Q: What does PBE+D3(BJ) give for a 2D form of BiSbTe3 (C2/m, #12) (1 layer)?
A: The electron affinity (EA) is 4.24 eV.